First-principles data

Within r²SCAN+D3(BJ)-ATM, a substitutional La impurity at the Sr site in rhombohedral RhScSr3O6 [R-3c] (sublattice concentration 1/12) (remark: doubtful: it includes the strain energy of another functional's geometry) is found to have a substitution energy E_sub of 0.07 eV.